Computed values

Formula  Case  Functional  Remark  Result
gas-phase reaction Ru(CO)4(CNMe) → Ru(CO)3(CNMe) + CO  CNMe: methyl isocyanide  CCSD(T)//PBE0-D3(BJ)  -  bond-breaking enthalpy at 298 K 123.4 kJ mol⁻¹
gas-phase reaction GeH2(NH2Me) → GeH2 + MeNH2  -  ωB97M(2)//PBE0-D3(BJ)  not checked against measurements  bond-breaking enthalpy at 298 K 111.2 kJ mol⁻¹
gas-phase reaction LaF2 → LaF + F  -  r2SCAN-D4//PBE0-D3(BJ)  not checked against measurements  bond-breaking enthalpy at 298 K 650.3 kJ mol⁻¹
gas-phase reaction Hf(NMe2)3(O2CH) → Hf(NMe2)3 + O2CH  -  r2SCAN-D4//PBE0-D3(BJ)  not checked against measurements; the functionals disagree widely  bond-breaking enthalpy at 298 K 522.8 kJ mol⁻¹
the gas-phase reaction Ni(CO)3(PH3) → Ni(CO)2(PH3) + CO  -  r2SCAN-D4//PBE0-D3(BJ)  this method missed its lab check  bond-breaking enthalpy at 298 K 148.2 kJ mol⁻¹
the gas-phase reaction B(CF3)Cl2 → BCl2 + CF3  -  PBE0-D3(BJ)  not checked against measurements  bond-breaking enthalpy at 298 K 396.6 kJ mol⁻¹; ΔS_rxn at 298 K and 1 bar 169 J/(mol K)
gas-phase reaction Zr(OMe)3(OEt) → Zr(OMe)3 + OEt  -  CCSD(T)//PBE0-D3(BJ)  not checked against measurements  bond-breaking enthalpy at 298 K 475.1 kJ mol⁻¹
gas-phase reaction La(EtCp)3 → La(EtCp)2 + EtCp  -  PBE0-D3(BJ)  not checked against measurements  bond-breaking enthalpy at 298 K 403.0 kJ mol⁻¹; ΔS_rxn at 298 K and 1 bar 213 J/(mol K)
the gas-phase reaction SeCl(NiPr2) → SeCl + NiPr2  -  ωB97M(2)//PBE0-D3(BJ)  not checked against measurements  bond-breaking enthalpy at 298 K 237.9 kJ mol⁻¹
gas-phase reaction WCl5(NH2) → WCl4(NH2) + Cl  -  ωB97M-V//PBE0-D3(BJ)  -  bond-breaking enthalpy at 298 K 166.7 kJ mol⁻¹; G(products) − G(reactants) at 298 K and 1 bar 125 kJ mol⁻¹; G(products) − G(reactants) at 500 K and 1 bar 96 kJ mol⁻¹; G(products) − G(reactants) at 700 K and 1 bar 67 kJ mol⁻¹
gas-phase reaction HfCp2Me2 → HfCp2Me + Me  -  r2SCAN-D4//PBE0-D3(BJ)  not checked against measurements  bond-breaking enthalpy at 298 K 263.0 kJ mol⁻¹
gas-phase reaction WO2F2 → WOF2 + O  -  PBE0-D3(BJ)  not checked against measurements  bond-breaking enthalpy at 298 K 677.9 kJ mol⁻¹; ΔS_rxn at 298 K and 1 bar 150 J/(mol K)
gas-phase reaction CrI2 → CrI + I  -  ωB97M(2)//PBE0-D3(BJ)  -  bond-breaking enthalpy at 298 K 246.8 kJ mol⁻¹
gas-phase reaction Mg(CF3)Cl → MgCl + CF3  -  PBE0-D3(BJ)  not checked against measurements  bond-breaking enthalpy at 298 K 246.3 kJ mol⁻¹; ΔS_rxn at 298 K and 1 bar 151 J/(mol K)
gas-phase reaction Co(mmp)3 → Co(mmp)2 + mmp  mmp: 1-methoxy-2-methyl-2-propoxo  r2SCAN-D4//PBE0-D3(BJ)  not checked against measurements; a ground state's spin is unsure  bond-breaking enthalpy at 298 K 219.9 kJ mol⁻¹
gas-phase reaction Al(NMe2)2(OiPr) → Al(NMe2)2 + OiPr  -  PBE0-D3(BJ)  not checked against measurements  bond-breaking enthalpy at 298 K 459.4 kJ mol⁻¹; ΔS_rxn at 298 K and 1 bar 188 J/(mol K)